{"compound": "Si5C4Ge", "space_group": "Cm", "system": "N atom occupying a C lattice site (site 4 of 4), 12.5% N doping", "method": "DFT (LDA)", "density of states within about 0.4 eV of the Fermi energy [states/eV per atom]": 0.135}
{"compound": "PtNi3", "space_group": "C2/m", "system": "(001) surface, 8.5 Å film", "method": "PET-OMat-S (machine-learned potential)", "specific surface energy [J/m²]": 1.8}
{"compound": "MgZnO2", "space_group": "P3m1", "method": "DFT-PBEsol", "volume per atom [Å3/atom]": 12}
{"compound": "Ti2TaNbSi8", "space_group": "Cm", "method": "DFT-PBEsol", "a [Å]": 7.051, "cell length b [Å]": 7.161, "cell parameter along the c axis [Å]": 7.001}
{"compound": "InBr3", "space_group": "C2/m", "method": "DFT (LDA)", "calculated E_gap [eV]": 2.2}
{"compound": "BiSbTe3", "space_group": "P2/m", "method": "PBE+D3", "remark": "doubtful: it includes the strain energy of another functional's geometry", "ΔHf [eV/atom]": -0.2}
{"compound": "Si2CGe", "space_group": "P3m1", "system": "(11-20) surface plane, 5.2 Å thick layer", "method": "DFT (LDA)", "remark": "doubtful: it includes the strain energy of another functional's geometry", "specific surface energy [J/m²]": 0.9}
{"compound": "ZrTiSi2", "space_group": "P21/m", "system": "Al substituting for Si (next to 2 Si, 3 Ti and 4 Zr), 6.25% Al", "method": "DFT-r2SCAN", "density of states within about 0.4 eV of the Fermi energy [states/eV per atom]": 0.361}
{"compound": "GaBAl2As2Sb2", "space_group": "Cm", "method": "PBE0@PBE", "calculated direct gap Eg,dir [eV]": 1.473}
{"compound": "SrBiO2I", "space_group": "Cmcm", "system": "(1 0 0) surface plane, 11.7 Å thick layer", "method": "DFT-PBE", "electron affinity [eV]": 4.3}
{"compound": "IrO2", "space_group": "P42/mnm", "system": "(1 0 0) surface plane, 4.5 Å thick layer", "method": "r2SCAN+D3(BJ)", "specific surface energy [J/m²]": 2.5}
{"compound": "IrSn4", "space_group": "Ccce", "system": "(1 1 0) surface plane, 11.3 Å thick layer", "method": "RPBE", "remark": "doubtful: it includes the strain energy of another functional's geometry", "specific surface energy [J/m²]": 0.6}
{"compound": "CdZn2SeTe2", "space_group": "P3m1", "system": "(11-20) surface plane, 6.4 Å thick layer", "method": "DFT-HSE06", "calculated direct gap Eg,dir [eV]": 2.601}
{"compound": "GaSe", "system": "neutral Ga vacancy in a sheet, under +2% of biaxial strain in its plane, 36-atom cell", "method": "PW91", "WF [eV]": 5.6}
{"compound": "Co", "space_group": "Fm-3m", "system": "(1 1 1) surface plane, 16.1 Å thick layer", "method": "WC", "remark": "doubtful: it includes the strain energy of another functional's geometry", "specific surface energy [J/m²]": 2.5, "experimental value": "Co (Fm-3m): mean surface energy = 2.282 J/m² (high temperature, near melting point)"}
{"compound": "PdNiSi2", "space_group": "P21/m", "system": "(001) surface, 17.8 Å film", "method": "DFT (LDA)", "density of states within about 0.2 eV of the Fermi energy [states/eV per atom]": 0.390}
{"compound": "Be3La2As3P", "space_group": "Amm2", "method": "AM05", "density of states within about 0.4 eV of the Fermi energy [states/eV per atom]": 0.214}
{"compound": "Cd2SeTe", "space_group": "R3m", "system": "neutral Te-on-Se antisite, 28-atom cell", "method": "PBE0@PBE", "calculated largest eigenvalue gap in the neighborhood of the Fermi level [eV]": 1.842, "calculated gap between the highest occupied and lowest unoccupied levels [eV]": 1.842}
{"compound": "MgCdZnO3", "space_group": "P3m1", "system": "(11-20) surface plane, 10.1 Å thick layer", "method": "HSE06@PBE", "calculated direct gap Eg,dir [eV]": 2.509}
{"compound": "Pb2ZrTiO6", "space_group": "I4mm", "method": "rSCAN", "ΔHf [eV/atom]": -2.7}
{"compound": "WMoAl10", "space_group": "P312", "system": "neutral Al vacancy (site 2 of 5), 36-atom cell", "method": "DFT-r2SCAN", "remark": "doubtful: the average over energy may be far from the value at the Fermi level itself, and can even change the other way", "density of states within about 0.4 eV of the Fermi energy [states/eV per atom]": 0.249}
{"compound": "YAl3N4", "space_group": "P3m1", "system": "(11-20) surface plane, 4.9 Å thick layer", "method": "DFT-PBEsol", "calculated E_gap [eV]": 1.6}
{"compound": "MgCdZn2O4", "space_group": "Amm2", "method": "DFT-PBE", "calculated largest eigenvalue gap in the neighborhood of the Fermi level [eV]": 0.738, "calculated gap between the highest occupied and lowest unoccupied levels [eV]": 0.738}
{"compound": "Pd2BC2", "space_group": "I4/mmm", "system": "(110) surface, 4.1 Å film", "method": "PET-OMat-S (machine-learned potential)", "specific surface energy [J/m²]": 0.9}
{"compound": "MgCd4O5", "space_group": "Cm", "method": "DFT-PBEsol", "volume per atom [Å3/atom]": 15}
{"compound": "NaLi7B4O10", "space_group": "P1", "method": "MACE-MPA-0 (machine-learned potential)", "ΔHf [eV/atom]": -2.4}
{"compound": "zircon-type ThSiO4", "system": "(1 0 0) surface plane, 10.7 Å thick layer", "method": "DFT-PBEsol", "E_vac − E_VBM [eV]": 6.9}
{"compound": "Ga2Al2P3Cl3", "space_group": "C2", "system": "(1 0 0) surface plane, 20.5 Å thick layer", "method": "HSE06@PBE", "calculated direct gap Eg,dir [eV]": 2.057}
{"compound": "tetragonal WSi2", "system": "(1 1 0) surface plane, 9.0 Å thick layer", "method": "DFT-PBEsol", "remark": "doubtful: it includes the strain energy of another functional's geometry", "specific surface energy [J/m²]": 2.5}
{"compound": "Hf2ZrTiO8", "space_group": "I-4", "system": "neutral Ti monovacancy, cell size N_atoms = 48", "method": "DFT-PBEsol", "net spin magnetic moment per cell [Bohr magnetons]": 4, "maximum local spin moment [Bohr magnetons]": 0.584}
{"compound": "YNbO4", "space_group": "P2/c", "method": "DFT-PBEsol", "incompressibility [GPa]": 161}
{"compound": "zircon-type BTaO4", "method": "DFT-PBEsol", "ΔHf [eV/atom]": -2.8}